- a-SiO$_2$-MgO-Al$_2$O$_3$ (34 mol% MgO and 6.4 mol% Al$_2$O$_3$, balance SiO$_2$): r2SCAN with HSE06's shift (remark: a learned potential made the glass) calculated Tauc gap 6.00 eV, refractive index at 633 nm 1.566
- amorphous Al77Hf23 oxynitride with 22% N: r2SCAN with HSE06's shift (remark: a learned potential made the glass) calculated Tauc gap 4.47 eV, refractive index at 633 nm 1.896
- a-Ge$_{42}$Te$_{37}$As$_{21}$: r2SCAN with HSE06's shift (remark: a learned potential made the glass; this method failed a lab check: Tauc gap, between like materials) calculated Tauc gap 0.461 eV
- a-SiO$_2$-SrO-Al$_2$O$_3$ (37.4 mol% SrO and 7 mol% Al$_2$O$_3$, balance SiO$_2$): r2SCAN with HSE06's shift (remark: a learned potential made the glass) calculated Tauc gap 6.07 eV, refractive index at 633 nm 1.600
- a-Te$_{58}$Si$_{22}$S$_{20}$: r2SCAN with HSE06's shift (remark: a learned potential made the glass; this method failed a lab check: Tauc gap, between like materials) calculated Tauc gap 0.969 eV
- a-Al$_{0.62}$Ba$_{0.2}$Si$_{0.18}$O$_{0.84}$N$_{0.43}$: r2SCAN with HSE06's shift (remark: a learned potential made the glass) calculated Tauc gap 4.29 eV, refractive index at 633 nm 1.832
- amorphous Mg50Y35Hf15 oxide: r2SCAN with HSE06's shift (remark: a learned potential made the glass) calculated Tauc gap 5.19 eV, refractive index at 633 nm 1.898
- amorphous In70Al16Si14 oxide: r2SCAN with HSE06's shift (remark: a learned potential made the glass) calculated Tauc gap 2.72 eV, refractive index at 633 nm 1.962
- a-ZrO$_2$-La$_2$O$_3$-Al$_2$O$_3$-Nb$_2$O$_5$ (22.6 mol% La$_2$O$_3$, 18.2 mol% Al$_2$O$_3$ and 5.1 mol% Nb$_2$O$_5$, balance ZrO$_2$): r2SCAN with HSE06's shift (remark: a learned potential made the glass) calculated Tauc gap 4.87 eV, refractive index at 633 nm 2.033
- a-Te$_{77}$Si$_{23}$: r2SCAN with HSE06's shift (remark: a learned potential made the glass; this method failed a lab check: Tauc gap, between like materials) calculated Tauc gap 0.998 eV
- a-B$_2$O$_3$-Al$_2$O$_3$-SiO$_2$ (31.9 mol% SiO$_2$ and 26.1 mol% Al$_2$O$_3$, balance B$_2$O$_3$): r2SCAN with HSE06's shift (remark: a learned potential made the glass) calculated Tauc gap 6.93 eV, refractive index at 633 nm 1.518
- amorphous Nb$_2$O$_5$-doped Al$_2$O$_3$ (21 mol% Nb$_2$O$_5$): r2SCAN with HSE06's shift (remark: a learned potential made the glass) calculated Tauc gap 4.39 eV, refractive index at 633 nm 1.857
- amorphous Si70Sr30 oxynitride with 18% N: r2SCAN with HSE06's shift (remark: a learned potential made the glass) calculated Tauc gap 5.53 eV, refractive index at 633 nm 1.669
- a-Te$_{35}$Sb$_{28}$Ge$_{23}$P$_{14}$: r2SCAN with HSE06's shift (remark: a learned potential made the glass; this method failed a lab check: Tauc gap, between like materials) calculated Tauc gap 0.375 eV
- a-SiO$_2$-B$_2$O$_3$-ZnO (19 mol% B$_2$O$_3$ and 8.3 mol% ZnO, balance SiO$_2$): r2SCAN with HSE06's shift (remark: a learned potential made the glass) calculated Tauc gap 6.81 eV, refractive index at 633 nm 1.474
- amorphous Al72Sr17Zn11 oxide: r2SCAN with HSE06's shift (remark: a learned potential made the glass) calculated Tauc gap 4.66 eV, refractive index at 633 nm 1.696
- a-SnO$_2$-In$_2$O$_3$-GeO$_2$-Al$_2$O$_3$ (24.2 mol% GeO$_2$, 23.6 mol% In$_2$O$_3$ and 3.8 mol% Al$_2$O$_3$, balance SnO$_2$): r2SCAN with HSE06's shift (remark: a learned potential made the glass) calculated Tauc gap 2.46 eV, refractive index at 633 nm 2.012
- amorphous As15Ge7Se78: r2SCAN with HSE06's shift (remark: a learned potential made the glass; this method failed a lab check: Tauc gap, between like materials) calculated Tauc gap 1.57 eV
- a-Se$_{86}$Ge$_{14}$: r2SCAN with HSE06's shift (remark: a learned potential made the glass; this method failed a lab check: Tauc gap, between like materials) calculated Tauc gap 1.61 eV
- a-HfO$_2$-Al$_2$O$_3$-SiO$_2$ (22 mol% Al$_2$O$_3$ and 17.1 mol% SiO$_2$, balance HfO$_2$): r2SCAN with HSE06's shift (remark: a learned potential made the glass) calculated Tauc gap 5.76 eV, refractive index at 633 nm 1.881
- a-Ta$_2$O$_5$-TiO$_2$ (30.5 mol% TiO$_2$, balance Ta$_2$O$_5$): r2SCAN with HSE06's shift (remark: a learned potential made the glass) calculated Tauc gap 4.41 eV, refractive index at 633 nm 2.144
- a-HfO$_2$-SrO (28 mol% SrO, balance HfO$_2$): r2SCAN with HSE06's shift (remark: a learned potential made the glass) calculated Tauc gap 5.42 eV, refractive index at 633 nm 1.973
- amorphous SrO-doped HfO$_2$ (17 mol% SrO): r2SCAN with HSE06's shift (remark: a learned potential made the glass) calculated Tauc gap 5.43 eV, refractive index at 633 nm 2.033
- amorphous Hf57Al26Ba17 oxynitride with 8% N: r2SCAN with HSE06's shift (remark: a learned potential made the glass) calculated Tauc gap 4.65 eV, refractive index at 633 nm 1.971
- amorphous Al$_2$O$_3$/B$_2$O$_3$-doped SiO$_2$ (16.6 mol% Al$_2$O$_3$ and 6.1 mol% B$_2$O$_3$): r2SCAN with HSE06's shift (remark: a learned potential made the glass) calculated Tauc gap 6.92 eV, refractive index at 633 nm 1.512
- amorphous B$_2$O$_3$/Al$_2$O$_3$-doped SiO$_2$ (10.2 mol% B$_2$O$_3$ and 9.6 mol% Al$_2$O$_3$): r2SCAN with HSE06's shift (remark: a learned potential made the glass) calculated Tauc gap 7.31 eV, refractive index at 633 nm 1.476
- amorphous Hf72Ti28 oxide: r2SCAN with HSE06's shift (remark: a learned potential made the glass) calculated Tauc gap 4.21 eV, refractive index at 633 nm 2.191
- a-Te$_{55}$Sb$_{27}$Ge$_{18}$: r2SCAN with HSE06's shift (remark: a learned potential made the glass; this method failed a lab check: Tauc gap, between like materials) calculated Tauc gap 0.459 eV
- a-Te$_{58}$S$_{32}$Si$_{10}$: r2SCAN with HSE06's shift (remark: a learned potential made the glass; this method failed a lab check: Tauc gap, between like materials) calculated Tauc gap 0.793 eV
- a-SiO$_2$-BaO (34 mol% BaO, balance SiO$_2$): r2SCAN with HSE06's shift (remark: a learned potential made the glass) calculated Tauc gap 6.23 eV, refractive index at 633 nm 1.624
- a-Sc$_2$O$_3$-TiO$_2$-ZrO$_2$-La$_2$O$_3$ (32.9 mol% ZrO$_2$, 19.1 mol% Sc$_2$O$_3$ and 12.5 mol% La$_2$O$_3$, balance TiO$_2$): r2SCAN with HSE06's shift (remark: a learned potential made the glass) calculated Tauc gap 4.61 eV, refractive index at 633 nm 2.151
- amorphous Sb45Ge12Si7Se36: r2SCAN with HSE06's shift (remark: a learned potential made the glass; this method failed a lab check: Tauc gap, between like materials) calculated Tauc gap 0.597 eV